Calculated properties

Ni3AuSn2 (P63/mmc) by mBEEF (remark: doubtful: it includes the strain energy of another functional's geometry) => relative energy vs. the P6/mmm ordering with 67% heteroatomic pairs -67.03 meV per atom